First-principles data

At the PBEsol level, ZrPdSi2 (R-3m) shows a lowest optical phonon at the zone centre (negative if imaginary) of 144.4 cm⁻¹, a resistivity from phonons at 300 K (in the basal plane) of 26.20 μΩ cm, a resistivity from phonons at 300 K (along c) of 19.91 μΩ cm, an electron-phonon coupling constant λ of 0.306 and an electrons' mean free path at 300 K of 10.66 nm.
At the HSE06 level, Cu2CdGeSeTe3 (Cm) (-1.5% biaxial strain in the (001) plane) shows a volume of 27.1 Å³ per atom.
At the PBEsol level, Sc2Si (P-62m) (remark: doubtful) shows a resistivity from phonons at 300 K (in the basal plane) of 110.2 μΩ cm, a resistivity from phonons at 300 K (along c) of 140.6 μΩ cm, an electron-phonon coupling constant λ of 0.314 and an electrons' mean free path at 300 K of 1.956 nm.
According to PET-MAD-S 1.6 (machine-learned potential), La2Rh3Zn (R-3m) has a bulk modulus of 109 GPa.